Compound & Case & Theory & Remark & Result \\
\hline
a-Si:H with 10 at.% H (H₁₂Si₁₀₈ model) & reaction Si-Si + CH3OH → Si-OCH3 + H-Si of one molecule with one Si-Si bond, at one 2.29 Å bond picked as typical, with the attacked Si bonded to 2 H and 2 Si, and the leaving Si to 4 Si at angles of 101°, 103° and 132° to the bond, at the transition state & r²SCAN+rVV10 & a learned potential made the glass; other bonds change too; the highest of 2 saddles; the attacked bond doesn't fully break; a higher saddle may lie on the way & imaginary wavenumber with the rest of the glass held still 1050 cm-1; distance from the attacked Si to the leaving Si 2.51 Å; distance from the attacked Si to the molecule's O 2.77 Å; distance from the molecule's O to the transferred H 1.45 Å; distance from the leaving Si to the transferred H 1.75 Å \\
In₂O₃ in the amorphous state & reaction In-O + NH3 → In-NH2 + H-O of one molecule with one In-O bond, transition state at a representative In–O bond (2.16 Å), attacked In environment 6 O, leaving O environment 4 In at 100°, 110° and 127° to the bond & r²SCAN+rVV10 & a learned potential made the glass; other bonds change too & imaginary wavenumber with the rest of the glass held still 346 cm-1; distance from the attacked In to the leaving O 3.27 Å; distance from the attacked In to the molecule's N 2.21 Å; distance from the molecule's N to the transferred H 1.19 Å; distance from the leaving O to the transferred H 1.31 Å \\
hydrogenated a-C containing 36 atom % H (C₉₆H₅₄ supercell) & reaction C=C + HCl → C(Cl)-CH of one molecule with one C=C bond, at one 1.34 Å bond picked for a low transition state, with the attacked C bonded to 3 C, and the double bond's other C to 1 H and 2 C at angles of 110° and 126° to the bond, at the transition state & r²SCAN+rVV10 & the glass is a bond-switching model & imaginary wavenumber with the rest of the glass held still 109 cm-1; distance from the attacked C to the double bond's other C 1.42 Å; distance from the attacked C to the molecule's Cl 3.14 Å; distance from the molecule's Cl to the transferred H 1.96 Å; distance from the double bond's other C to the transferred H 1.19 Å \\
Ta₃N₅ in the amorphous state & reaction Ta-N + H2S → Ta-SH + H-N of one molecule with one Ta-N bond, transition state at a representative Ta–N bond (2.09 Å), attacked Ta environment 5 N, leaving N environment 4 Ta at 97°, 99° and 148° to the bond & r²SCAN+rVV10 & a learned potential made the glass; other bonds change too; the attacked bond doesn't fully break & imaginary wavenumber with the rest of the glass held still 214 cm-1; distance from the attacked Ta to the leaving N 2.22 Å; distance from the attacked Ta to the molecule's S 2.93 Å; distance from the molecule's S to the transferred H 1.85 Å; distance from the leaving N to the transferred H 1.09 Å \\
Al₂SiO₅ in the amorphous state & reaction Al-O + HBr → Al-Br + H-O of one molecule with one Al-O bond, in the activated complex formed at one typical 1.81 Å bond, where the attacked Al has 4 O ligands and the departing O binds 3 Al at 110° and 115° to that bond & r²SCAN+rVV10 & a learned potential made the glass; other bonds change too; the attacked bond doesn't fully break & imaginary wavenumber with the rest of the glass held still 579 cm-1; distance from the attacked Al to the leaving O 1.87 Å; distance from the attacked Al to the molecule's Br 3.23 Å; distance from the molecule's Br to the transferred H 1.65 Å; distance from the leaving O to the transferred H 1.37 Å \\
phosphosilicate glass (PSG) with P:Si = 1:8 (Si₃₂P₄O₇₄ model) & reaction P-O + H2S → P-SH + H-O of one molecule with one P-O bond, activated complex at one representative 1.55 Å bond, target P linked to 4 O, leaving-group O linked to 1 P and 1 Si at 152° to that bond & r²SCAN+rVV10 & the glass is a bond-switching model; other bonds change too; the highest of 2 saddles; a higher saddle may lie on the way & imaginary wavenumber with the rest of the glass held still 177 cm-1; distance from the attacked P to the leaving O 2.18 Å; distance from the attacked P to the molecule's S 2.06 Å; distance from the molecule's S to the transferred H 3.75 Å; distance from the leaving O to the transferred H 1.49 Å \\
low-density non-crystalline SiO₂ & reaction Si-O + NH3 → Si-NH2 + H-O of one molecule with one Si-O bond, activated complex for one scissile bond (1.63 Å, chosen for a low TS), attacked Si center bound to 4 O, leaving-group O to 2 Si at 125° to the scissile bond & r²SCAN+rVV10 & the glass is a bond-switching model & imaginary wavenumber with the rest of the glass held still 305 cm-1; distance from the attacked Si to the leaving O 2.48 Å; distance from the attacked Si to the molecule's N 1.82 Å; distance from the molecule's N to the transferred H 1.14 Å; distance from the leaving O to the transferred H 1.34 Å \\
hydrogenated amorphous silicon carbonitride (SiCN:H) with 21% H (modelled as Si46N32C26H28) & reaction Si-N + H2 → Si-H + H-N of one molecule with one Si-N bond, at one 1.74 Å bond picked as typical, with the attacked Si bonded to 2 N and 2 C, and the leaving N to 3 Si at angles of 90° and 129° to the bond, at the transition state & r²SCAN+rVV10 & the glass is a bond-switching model; other bonds change too; the highest of 2 saddles; the attacked bond doesn't fully break & imaginary wavenumber with the rest of the glass held still 294 cm-1; distance from the attacked Si to the leaving N 1.80 Å; distance from the attacked Si to the molecule's attacking H 2.26 Å; distance from the molecule's attacking H to the transferred H 0.86 Å; distance from the leaving N to the transferred H 1.40 Å \\
amorphous Ta2O5 & reaction Ta-O + HCl → Ta-Cl + H-O of one molecule with one Ta-O bond, at one 2.01 Å bond picked for a low transition state, with the attacked Ta bonded to 5 O, and the leaving O to 3 Ta at angles of 100° and 141° to the bond, at the transition state & r²SCAN+rVV10 & a learned potential made the glass; the attacked bond doesn't fully break & imaginary wavenumber with the rest of the glass held still 158 cm-1; distance from the attacked Ta to the leaving O 2.13 Å; distance from the attacked Ta to the molecule's Cl 2.81 Å; distance from the molecule's Cl to the transferred H 1.44 Å; distance from the leaving O to the transferred H 1.29 Å \\